{"compound": "Sr4CuO5", "space_group": "Cmcm", "method": "r2SCAN", "enthalpy of formation [eV per atom]": -2.55}
{"compound": "BiMgO2Cl", "space_group": "P4mm", "method": "r2SCAN+rVV10", "volume per atom [Å³ per atom]": 17.7}
{"compound": "ScTiO3", "space_group": "Pnma", "method": "r2SCAN", "theoretical direct band gap [eV]": 0.33}
{"compound": "PrCo3B2", "space_group": "P6/mmm", "method": "PBE", "volume per atom [Å³ per atom]": 11.4}
{"compound": "LiCuSe", "space_group": "I4/mmm", "method": "r2SCANh", "volume per atom [Å³ per atom]": 23.7}
{"compound": "Ba2RuO3(BO3)", "space_group": "P-421m", "method": "r2SCAN", "maximum local magnetic moment [μ_B]": 1.22, "μ_0M_s [T]": 0.00, "lowest energy among non-FM spin configurations, referenced to FM [meV per magnetic atom]": -144}
{"compound": "FeOF", "space_group": "P213", "method": "r2SCAN+U", "enthalpy of formation [eV per atom]": -2.02}
{"compound": "CdMn2O4", "space_group": "I41/a", "method": "r2SCAN+U", "maximum local magnetic moment [μ_B]": 3.38, "μ_0M_s [T]": 1.11, "lowest energy among non-FM spin configurations, referenced to FM [meV per magnetic atom]": 3.8}
{"compound": "FeMo(SO4)3", "space_group": "R3", "method": "r2SCAN", "enthalpy of formation [eV per atom]": -1.52}
{"compound": "Cr2VF6", "space_group": "P21/c", "method": "r2SCAN+U", "enthalpy of formation [eV per atom]": -2.77}
{"compound": "Ra3In2O5Cl2", "space_group": "I4/mmm", "method": "r2SCAN+rVV10", "enthalpy of formation [eV per atom]": -2.52}
{"compound": "FeO2", "space_group": "Pa-3", "method": "r2SCAN+U", "enthalpy of formation [eV per atom]": -1.09}